Simulation summary

| Formula | Space group | Method | Remark | Result |
|---|---|---|---|---|
| triclinic C15H8BrNS2 | P-1, No. 2 | r2SCAN+rVV10 | - | calculated VBM–CBM gap 2.23 eV |
| orthorhombic Rb2CuAgH4 | Fddd, No. 70 | r2SCAN | - | calculated VBM–CBM gap 1.90 eV |
| CdGa2Te2Se2 | C2 | r2SCAN+rVV10 | - | EFG Vzz (Cd) -2.97 ×10²¹ V/m²; Cd-site field-gradient asymmetry parameter 0.60; EFG Vzz (Te) -25.8 ×10²¹ V/m²; Te-site field-gradient asymmetry parameter 0.72; EFG Vzz (Se) -19.0 ×10²¹ V/m²; Se-site field-gradient asymmetry parameter 0.62 |
| tetragonal BaPbSnCl6 | P42nm, No. 102 | r2SCAN+rVV10 | - | shortest Sn–Cl distance 2.82 Å; shortest Pb–Cl distance 2.88 Å; shortest Ba–Cl distance 3.01 Å |
| orthorhombic Ni3Cu | Pmmn, No. 59 | r2SCAN | - | logarithmic derivative of the magnetic moment with respect to volume 0.85; bulk modulus (K) 204 GPa |
| tetragonal Pd7GeSb2 | I4/mmm, No. 139 | r2SCAN | - | avg. Bader charge (Pd) -0.23 e; avg. Bader charge (Ge) 0.45 e; avg. Bader charge (Sb) 0.57 e |
| tetragonal Ti3Ni2Rh | P4/mmm, No. 123 | r2SCAN | - | avg. Bader charge (Ti) 1.35 e; avg. Bader charge (Ni) -1.32 e; avg. Bader charge (Rh) -1.42 e |
| tetragonal GdAgSe2 | I41md, No. 109 | HSE06 | - | calculated smallest valence-to-conduction band separation at the same k-point 1.45 eV |
| C12H10Cl2N6S2Zn | C2/c | r2SCAN+rVV10 | - | ΔHf -0.12 eV atom⁻¹ |
| Zr4AuGa3 | Pmm2 | r2SCAN | - | number of 4d electrons per zirconium atom in filled states 3.0; mean energy of the filled zirconium 4d states measured from the Fermi level -1.65 eV; number of 5d electrons per gold atom in filled states 9.4; mean energy of the filled gold 5d states measured from the Fermi level -5.52 eV; number of 4s electrons per gallium atom in filled states 1.1; mean energy of the filled gallium 4s states measured from the Fermi level -6.60 eV |
| orthorhombic La4SbTe3 | Cmmm, No. 65 | r2SCAN+rVV10 | - | calculated Eg^SOC 0.00 eV |
| YCuAuSi2 | I-4m2 | r2SCAN | metallic, and in good metals electrons carry most of the heat | κel at room temperature from the Wiedemann–Franz relation 58 W m-1 K-1; Pugh ratio (K/G) 1.89; longitudinal sound velocity 5.21 km/s; shear wave velocity 2.90 km/s; average sound velocity 3.23 km/s; characteristic Debye temperature Θ 375 K; minimum lattice thermal conductivity κ_min 0.93 W m-1 K-1 |
| monoclinic Ce4CS3 | P2/c, No. 13 | r2SCAN | - | avg. Bader charge (Ce) 1.61 e; avg. Bader charge (C) -2.07 e; avg. Bader charge (S) -1.46 e |
| monoclinic MgSc2Zr3N6 | C2/m, No. 12 | r2SCAN | - | interband imaginary permittivity ε″ at 0.5 eV 16; interband imaginary permittivity ε″ at 0.75 eV 6.4; interband imaginary permittivity ε″ at 1 eV 2.8; interband imaginary permittivity ε″ at 1.25 eV 1.7; interband imaginary permittivity ε″ at 1.5 eV 0.86; interband imaginary permittivity ε″ at 2 eV 0.43 |
| hexagonal ScCu6Ga4 | P-6m2, No. 187 | r2SCAN | - | unscreened Drude ħω_p 5.52 eV; smallest principal Drude plasma energy ħω_p 5.20 eV; lowest-energy plasmon 14.33 eV; LSPR quality factor −ε′/ε″ (λ = 633 nm) 0.31; total solar absorptance of an opaque surface 33 %; T_lum (film thickness 10 nm) 22 % |
| hexagonal Ni6CuSn | P-6m2, No. 187 | r2SCAN | - | modulus of rigidity (G) 68.4 GPa; Young modulus 183 GPa; ν 0.34; mass density 9.46 g/cm3; bulk modulus (K) 187 GPa; elastic anisotropy (universal index) 0.22 |
| orthorhombic SrFe2Sn2 | Pmmn, No. 59 | r2SCAN | - | ΔHf -0.11 eV atom⁻¹ |
| orthorhombic CeGdS3 | Pnma, No. 62 | r2SCAN | - | effective density of states for holes at room temperature 6.8e+20 cm⁻³; energy offset ΔE to the next same-spin valence band 0.00 eV; E_VBM − E_VBM(opposite spin) 1.07 eV |
| tetragonal La2In3 | P4/mbm, No. 127 | r2SCAN | - | number of 5d electrons per lanthanum atom in filled states 2.0; mean energy of the filled lanthanum 5d states measured from the Fermi level -1.53 eV; number of 4f electrons per lanthanum atom in filled states 0.1; mean energy of the filled lanthanum 4f states measured from the Fermi level -0.99 eV; number of 5s electrons per indium atom in filled states 1.1; mean energy of the filled indium 5s states measured from the Fermi level -5.47 eV |
| tetragonal Ca4LaS5 | I4/mmm, No. 139 | r2SCAN | - | unscreened Drude ħω_p 2.51 eV; smallest principal Drude plasma energy ħω_p 0.72 eV; lowest-energy plasmon 1.32 eV; onset of interband transitions 3.70 eV; photon-energy span of the clear window above the plasmon 2.38 eV; total solar absorptance of an opaque surface 73 % |
| tetragonal Tl2SbOF5 | I4mm, No. 107 | r2SCAN+rVV10 | - | calculated smallest valence-to-conduction band separation at the same k-point 3.39 eV; calculated Eg^SOC 3.25 eV |
| cubic Y2NiRu | Fm-3m, No. 225 | r2SCAN | - | optical absorption per unit volume of a small spherical particle in water between 400 and 700 nm 19 μm²/μm³; optical absorption per unit volume of a small spherical particle in water between 700 and 1350 nm 6.0 μm²/μm³ |
| Sr3Ga3Ge2NbO14 | P321 | r2SCAN | - | modulus of rigidity (G) 46.7 GPa; Young modulus 121 GPa; ν 0.30; mass density 4.97 g/cm3; bulk modulus (K) 99.9 GPa; elastic anisotropy (universal index) 0.17 |
| cubic HfMn4In | F-43m, No. 216 | r2SCAN | - | optical absorption per unit volume of a small spherical particle in water between 400 and 700 nm 15 μm²/μm³; optical absorption per unit volume of a small spherical particle in water between 700 and 1350 nm 4.4 μm²/μm³ |